DFT results

Q: What does DFT-r2SCAN give for neutral Al on the Zn site (AlZn) in Zn2CrAl3O8 (R-3m, rhombohedral) (relative to the pure elements, supercell of 28 atoms) (remark: doubtful)?
A: The formation energy is -0.86 eV.

Q: What does DFT-r2SCAN give for a neutral Cs vacancy (next to 2 As, 4 Ca, 4 Cs and 4 P) in Cs2Ca2PAs (P4mm) (48-atom cell)?
A: The net spin moment of the cell is 1 μB and the largest spin moment on one atom is 0.061 μB.

Task: estimate the rev-vdW-DF2 result for a neutral Ti vacancy defect (VTi) in Hf2TiSi2 (P4/mbm, tetragonal) (cell size N_atoms = 30).
Answer: density of states within about 0.4 eV of the Fermi level 0.723 states/eV per atom

Q: What does DFT-PBEsol give for the (1 1 0) face of Cu2SiSeTe2 (Cmc2_1, orthorhombic) (12.1-Å-thick slab)?
A: The surface energy is 0.29 J/m2.